GGA-PBEsol run on otherwise H-covered Si(110), band of the torsion of SiH bonded to Si (mixed with the bend of H bonded to two Si; one mode per cell) at the reacting site after the step SiH3* → SiH* + H2(g) (at two bonded surface atoms (Si-SiH3 and Si-H)), 1.3 nm² cell (remark: not checked against measurements; the product may have lower forms) finished: infrared intensity (per cell, field normal to the surface) = 0.6 km/mol
rev-vdW-DF2 run on (101) surface of α-cristobalite SiO2 with 4.9 Q³ silanols/nm², band of the rock of CH3 bonded to N (the 2nd highest in wavenumber of 3 such; one mode per cell) at the reacting site after the step O-H* + Mo(NtBu)2(NMe2)2 → O-Mo(NtBu)2(NMe2)* + HNMe2, computational cell 1.6 nm² in area (remark: not checked against measurements; the product may have lower forms) finished: infrared intensity (per cell, field normal to the surface) = 1.2 km/mol